First-principles data

the Σ3 (33-1)/(1 1 13)[1-10] asymmetric tilt grain boundary in fcc Ir by r2SCAN meta-GGA (remark: not checked against measurements; the cut leaves faces that lie above the crystal's plain ones) => work of separation, W_sep 5.14 J m-2
gas-phase ion-pair formation e⁻ + guan → (CH3)2CHNC(N(CH3)2)NC(CH3)2⁺ + H⁻ + e⁻, parent molecule: the neutral radical of the N,N'-diisopropyl-2-dimethylamidoguanidinato ligand by r2SCAN-D4//ωB97X-D3(BJ) (remark: not checked against measurements) => thermochemical threshold Eth(0 K) 7.45 eV
N-decorated O vacancy near the interface of amorphous SiO2 on amorphous InGaZnO4 (interface model 2), at a depth of 1.2 Å in amorphous InGaZnO4 from interface 1 by HISS (remark: one site in one model; shallow levels aren't counted) => stable charge state at the VBM of amorphous InGaZnO4 3 e, most stable charge state when EF lies at the CBM of a-InGaZnO4 0.00 e
interstitial H near the interface of h-BN on monolayer MoS2, 3.6 Å into the h-BN from interface 2, bonded to 1 N at charge +1, bonded to 2 B at charge -1, Fermi level at the VBM of monolayer MoS2, against H2 molecules by HSE06+D3(BJ) (remark: one site in one model; includes a wider rearrangement of the stack; not converged with the cell's size; not checked against measurements) => formation energy, charge state +1 -0.66 eV
surface reaction SiOC(CH3)(CHC(CH3)(O))(ads) → acac(ads) + Si(ads) on Ni(111), acac: acetylacetonate by harmonic transition-state theory on rev-vdW-DF2 (remark: this method missed its lab check on barriers) => log10(kf/s⁻¹) at 200 °C 5.9, log10(kf/s⁻¹) at 300 °C 7.1, log10(kf/s⁻¹) at 400 °C 8.1, log₁₀(k_−1/s⁻¹), reverse step, per site with θ = 1 for each reacting adsorbate, T = 300 °C 10.0
bare Ru(0001), N atom (bonded to 2 C and Al, and to Ru of the surface; one of 3 alike) of intact adsorbed Al(NMe2)3, coverage 0.99 per nm² by RPBE ΔSCF on r2SCAN+rVV10 geometries (remark: its lab check passed, but had no case like this) => BE(N 1s) relative to the Fermi edge with single-line experimental calibration 398.72 eV
amorphous In-Ga-Zn-O (In:Ga:Zn = 5:1:3), Zn atom (bonded to 5 O; 3.92 Å from the defect) at an O vacancy (charge 0; the missing O was bonded to 1 Ga and 2 Zn; nearest metals Ga at 1.6 Å, Zn at 1.7 Å, Zn at 1.8 Å, In at 3.0 Å and Ga at 3.4 Å) by r2SCAN meta-GGA (remark: such values missed their lab check; a learned potential made the glass) => ⁶⁷Zn quadrupolar coupling constant C_Q 18.5 MHz, quadrupolar asymmetry 0.50
amorphous In-Ga-Zn-O (In:Ga:Zn = 3:1:2), O atom (bonded to 1 In, 1 Ga and 2 Zn; 2.96 Å from the defect) at interstitial H (charge -1; as H on metal; nearest metals Zn at 1.6 Å, In at 2.1 Å, Zn at 2.6 Å, Zn at 2.7 Å and Zn at 3.1 Å) by HSE06 on r2SCAN geometries (remark: such values missed their lab check; a learned potential made the glass; usually not the lowest form at this charge) => ¹⁷O QCC (C_Q) -2.95 MHz
reaction Al(C2H5)* + H* → Al* + C2H6* on Al-terminated γ-TiAl(110) by harmonic transition-state theory on RPBE//rev-vdW-DF2 => base-10 logarithm of the per-site forward rate constant in s⁻¹ at 200 °C and unit coverages -9.1, base-10 logarithm of the per-site forward rate constant in s⁻¹ at 300 °C and unit coverages -5.2, base-10 logarithm of the per-site forward rate constant in s⁻¹ at 400 °C and unit coverages -2.4, log₁₀(k_−1/s⁻¹), reverse step, per site with θ = 1 for each reacting adsorbate, T = 300 °C 0.0
interstitial F in a stack of orthorhombic Hf0.5Zr0.5O2 between TiN(111) electrodes with 5.6 more O per nm², d = 2.4 Å from the electrode's outermost plane, interface 1, 6.3×10¹³ cm^-2 by DFT (PBEsol) (remark: one site in one model; the oxide holds a little charge at the Fermi level; only its sign was checked against measurements) => ΔΦB,n (> 0 when the effective work function increases) 0.11 eV
amorphous In-Zn oxide (In:Zn = 1:5), O atom (bonded to 1 In and 3 Zn; 3.59 Å from the defect) at an O vacancy holding one H (charge -1; as H on metal; the missing O was bonded to 4 Zn; nearest metals Zn at 1.8 Å, Zn at 1.9 Å, Zn at 2.1 Å, Zn at 2.7 Å and Zn at 3.1 Å) by r2SCAN meta-GGA (remark: not checked against measurements; a learned potential made the glass; it may ionize in a larger cell; metals trap two of the electrons, and in HSE06 such forms are almost never as stable as charge +1; without the cell's charged background, about 0.2 eV higher per unit of positive charge; with the core hole its sign may differ) => initial-state O 1s binding energy relative to the average for oxygen in the defect-free film -0.08 eV, initial-state chemical shift of the O 1s XPS binding energy from the same atom's defect-free value 0.03 eV
tetragonal (P42/nmc) HfO2 with Y on 12.5% of the cation sites and compensating vacancies on 3.12% of the O sites, with the dopants filling adjacent cation planes in turn, normal to the polar phase's a axis, Hf28Y4O62 cell at its equilibrium lattice parameters by HSE06 on r2SCAN+rVV10 geometries (remark: not checked against measurements; the tetragonal cell is distorted, and is tetragonal only on average) => calculated bandgap (counting any defect levels) 5.98 eV